| Crystal | Space group | System | Functional | Total magnetic moment per atom [Bohr magnetons per atom] | experiment |
|---|---|---|---|---|---|
| NiClI | R3m, no. 160 | pressure: 2 GPa | r²SCAN | 0.7 | - |
| V2MnCuTe7 | C2, no. 5 | - | PBEsol | 0.4 | - |
| NiCoFe2B4 | Pm, no. 6 | - | PBEsol | 0.1 | - |
| hexagonal close-packed Tm | - | biaxial ε∥ = -3%, (0001) plane | LDA | 1.1 | unstrained Tm (P63/mmc): saturation moment per atom = 7.14 μB |